First-principles data

r2SCAN+rVV10 gives one Ne atom in low-density a-SiO$_{2}$ (site of lowest insertion energy in one supercell, nearest atom of the unperturbed glass 3 Å from its center, tightest contact Ne–O 3.01 Å) (remark: not checked against measurements; the glass is a bond-switching model) a solution energy (from the free gas, negative if bound) of -0.14 eV and a zero-point correction to the solution energy of 0.01 eV.
r2SCAN+rVV10 on r2SCAN geometries gives one extra Rh atom in 7% F fluorosilicate glass (SiOF) (q = -1, midgap Fermi level, mean over the most stable site in each supercell) (remark: not checked against measurements; the glass is a bond-switching model) a solution energy (against bulk Rh) of 5.70 eV and a solution energy (against a free Rh atom) of -0.09 eV.
PBEsol on rescaled r2SCAN geometries gives interstitial O (O$_{i}$) in TiAlN$_{2}$ [I4$_{1}$/amd, #141] (most stable site, O takes a site of N and pushes that atom out, O next to 2 Al and 3 Ti and 1 N, host N displaced off the lattice sites, O taken from O2 gas) (remark: not checked against measurements) a solution energy (without zero-point energy) of 0.54 eV and a solution energy (with zero-point energy from r2SCAN) of 0.58 eV.
RPBE on rescaled r2SCAN geometries gives H bound to the Nb vacancy in NbAl$_{3}$ [I4/mmm, #139] (H neighboring 4 Al, incl. Nb vacancy formation, μ_H from H$_{2}$(g), μ_Nb from pure Nb) (remark: not checked against measurements) a solution energy (without zero-point energy) of 2.79 eV and a solution energy (with zero-point energy from r2SCAN) of 2.78 eV.
r2SCAN on r2SCAN+rVV10 geometries predicts that one HF molecule in porous organosilicate glass (SiCOH) with two methyl groups to three Si (modelled as Si27C18O45H54) (at one cell's lowest site, centred 2.24 Å from the nearest atom of the undisturbed glass, closest contact H to O 1.64 Å) (remark: not checked against measurements; the glass is a bond-switching model) has a solution energy (from the free gas, negative if bound) of -0.43 eV.
PBEsol on r2SCAN geometries predicts that an extra Cu atom in amorphous InGaZnO4 (charge +1, Fermi level at mid-gap, mean over cells' lowest sites) (remark: not checked against measurements; a learned potential made the glass) has a solution energy (against bulk Cu) of -0.57 eV and a solution energy (against a free Cu atom) of -4.64 eV.
DFT-r2SCAN predicts that a substitutional Li impurity at the Al site (LiAl) in RuAl [Pm$\bar{3}$m, #221] (remark: not checked against measurements) has a solution energy (against bulk Li and bulk Al) of 2.72 eV.
optB86b-vdW on r2SCAN geometries predicts that a substitutional Ni impurity at the Ta site (NiTa) in TaC [Fm$\bar{3}$m, #225] (remark: not checked against measurements) has a solution energy (against bulk Ni and bulk Ta) of 3.66 eV.
HSE06 on r2SCAN geometries predicts that an Ga-atom interstitial in amorphous SiCN:H film material with hydrogen concentration of 21 at.% (q = +1, midgap Fermi level, mean over the most stable site in each supercell) (remark: not checked against measurements; the glass is a bond-switching model; the guest binds to a flaw of the glass in some cells; the glass settled further in some cells) has a solution energy (against a free Ga atom) of -2.64 eV.
rev-vdW-DF2 on r2SCAN+rVV10 geometries gives one H2O molecule in Si$_{52}$N$_{56}$H$_{16}$ model of Si-rich a-SiN:H with 13% hydrogen content (energetically preferred site in one glass model, centered 1.98 Å from the nearest atom of the unperturbed network, closest approach H–H at 1.79 Å) (remark: not checked against measurements; the glass is a bond-switching model; for the intact gas, which may also react with the glass) a solution energy (from the free gas, negative if bound) of -0.22 eV.
rev-vdW-DF2 on r2SCAN+rVV10 geometries predicts that one H2 molecule in amorphous SiN:H containing 20 at.% hydrogen (modeled as Si$_{44}$N$_{62}$H$_{26}$) (energetically preferred site in one glass model, centered 2.37 Å from the nearest atom of the unperturbed network, closest approach H–H at 2.38 Å) (remark: not checked against measurements; the glass is a bond-switching model) has a solution energy (from the free gas, negative if bound) of -0.18 eV.
DFT-r2SCAN predicts that a substitutional Mg impurity at the Ni site (MgNi) in NiAl [Pm$\bar{3}$m, #221] (remark: not checked against measurements) has a solution energy (against bulk Mg and bulk Ni) of 2.13 eV.
r2SCAN+rVV10 on r2SCAN geometries predicts that interstitially incorporated Cu in amorphous LaAlO$_{3}$ (q = +2, midgap Fermi level, mean over the most stable site in each supercell) (remark: not checked against measurements; a learned potential made the glass) has a solution energy (against bulk Cu) of 1.55 eV and a solution energy (against a free Cu atom) of -2.58 eV.
RPBE on r2SCAN geometries gives interstitially incorporated Nb in amorphous Ti$_{37}$Al$_{27}$C$_{36}$ (optimized from starting points in the largest free-volume pockets, avg. over sites) (remark: not checked against measurements; a learned potential made the glass) a solution energy (against bulk Nb) of 0.05 eV.
DFT-r2SCAN predicts that a substitutional Ni impurity at the Si site (NiSi) in TiSi$_{2}$ [Fddd, #70] (remark: not checked against measurements) has a solution energy (against bulk Ni and bulk Si) of 1.18 eV.
RPBE on rescaled r2SCAN geometries gives interstitial O (O$_{i}$) in Mo [Im$\bar{3}$m, #229] (lowest-energy site, O coordinated by 6 Mo, relative to gas-phase O$_{2}$) (remark: the same calculation in r2SCAN missed its lab check on heats of solution) a solution energy (without zero-point energy) of 0.30 eV and a solution energy (with zero-point energy from r2SCAN) of 0.31 eV.
RPBE on rescaled r2SCAN geometries gives H trapped at a vacancy of C in Ta2C [P-3m1] (H next to 6 Ta, including the vacancy's formation, H taken from H2 gas, removed C referred to the pure element) (remark: not checked against measurements) a solution energy (without zero-point energy) of 2.84 eV and a solution energy (with zero-point energy from r2SCAN) of 2.82 eV.
DFT-r2SCAN gives interstitial Ag (Ag$_{i}$) in Ta$_{4}$N$_{5}$ [I4/m, #87] (remark: not checked against measurements) a solution energy (against bulk Ag) of 4.45 eV.
r2SCAN+rVV10 gives one N2 molecule in Al$_{2}$O$_{3}$ (amorphous) (site of lowest insertion energy in one supercell, nearest atom of the unperturbed glass 2.38 Å from its center, tightest contact N–Al 2.24 Å) (remark: not checked against measurements; a learned potential made the glass; for the intact gas, which may also react with the glass) a solution energy (from the free gas, negative if bound) of 0.55 eV and a zero-point correction to the solution energy of 0.08 eV.
RPBE on r2SCAN geometries gives Au on Co's site in CoSi2 [Fm-3m] (rich limits set by the pure elements or spontaneous vacancies, ignoring other compounds) (remark: not checked against measurements) a solution energy (Co-rich, Au from bulk Au) of 1.86 eV and a solution energy (Si-rich, Au from bulk Au) of 0.62 eV.
DD-PBE0 on r2SCAN geometries predicts that an isolated Mo atom dissolved interstitially in an amorphous Si-rich SiN:H dielectric (H atomic fraction 13%) (q = +3, midgap Fermi level, mean over the most stable site in each supercell) (remark: not checked against measurements; the glass is a bond-switching model; charge or spin leaves the guest in some cells) has a solution energy (against a free Mo atom) of 0.01 eV.
r2SCAN+rVV10 on r2SCAN geometries gives interstitially incorporated Li in amorphous Nb$_{2}$O$_{5}$ (q = +1, midgap Fermi level, mean over the most stable site in each supercell) (remark: not checked against measurements; a learned potential made the glass) a solution energy (against bulk Li) of -3.77 eV and a solution energy (against a free Li atom) of -5.39 eV.
PBE0-D3(BJ) on r2SCAN+rVV10 geometries gives one HF molecule in hydrogenated amorphous silicon carbonitride (SiCN:H) with 39% H (modelled as Si36N22C28H54) (at one cell's lowest site, centred 1.75 Å from the nearest atom of the undisturbed glass, closest contact H to N 1.49 Å) (remark: not checked against measurements; the glass is a bond-switching model; for the intact gas, which may also react with the glass) a solution energy (from the free gas, negative if bound) of -0.73 eV.
RPBE on rescaled r2SCAN geometries predicts that interstitial Br (Br$_{i}$) in Ir [Fm$\bar{3}$m, #225] (lowest-energy site, Br coordinated by 4 Ir, Br from HBr with H$_{2}$ released) (remark: not checked against measurements; the small cell strains the interstitial, raising its energy) has a solution energy (without zero-point energy) of 11.21 eV and a solution energy (with zero-point energy from r2SCAN) of 11.26 eV.